Simulation summary

Na2Au (I4/mcm), (101) surface, 6.5 Å film by r2SCAN+SOC => electron work function 2.6 eV